DFT results

compound & symmetry & theory & formation enthalpy [eV atom⁻¹] \\
\hline
Mn$_5$Ga$_2$Al & P4/mmm, tetragonal & r²SCAN & -0.20 \\
MgSn$_3$As$_2$Br$_2$ & P$\bar{3}$m1, trigonal & r2SCAN+rVV10 & -0.59 \\